DFT results

1. bare Ta(110), Si atom (bonded to N and 3 C; one of 2 alike) of intact adsorbed SiMe3(NHSiMe3), coverage 0.81 per nm²: PBEsol ΔSCF on r²SCAN+rVV10 geometries (remark: its lab check passed, but had no case like this) core-level Si 2p3/2 binding energy (from the Fermi level, calibrated to one measured line) 101.32 eV
2. wurtzite AlN, O_N-Ge_Al complex, charge +1, spin 1/2, about Cs symmetry, nucleus: Al with 4 N at 1.87 to 1.90 Å, 3.09 Å from the atom with the most spin, mean of 2 alike: DD-PBE0 on HSE06 geometries (remark: this charge is never the stable one; the isotropic part lacks core polarization) isotropic ²⁷Al hyperfine coupling a 21.3 MHz, axial ²⁷Al hyperfine coupling b (A∥ = a + 2b) 1.57 MHz
3. bare amorphous HfO2 plus 10.0 HF/nm², recoil ejection of H from the surface, 1.19 nm² slab at 0 K, H launched at 7.709 eV along the outward normal from 2.12 Å below the top atom, 1 bond to substrate F, single run: r²SCAN molecular dynamics (remark: a learned potential made the glass) greatest force pulling the H back 5.08 eV/Å, rise of the H at the greatest force 1.33 Å, angle of its flight from the normal (as the H comes clear) 68 degrees, kinetic energy of its lateral motion (as the H comes clear) 1.14 eV, kinetic energy of the slab (as the H comes clear) 0.45 eV, largest displacement in the slab (as the H comes clear) 0.27 Å
4. baddeleyite (ZrO2), S_O, charge -1, spin 1/2, on the O site with 3 Zr at a mean 2.09 Å, about C1 symmetry, nucleus: O with 4 Zr at 2.15 to 2.28 Å, 3.82 Å from the atom with the most spin: r²SCAN on HSE06 geometries (remark: in a test radical the isotropic part was over 25% off the all-electron value) isotropic ¹⁷O hyperfine coupling a -2.13 MHz, axial ¹⁷O hyperfine coupling b (A∥ = a + 2b) -2.21 MHz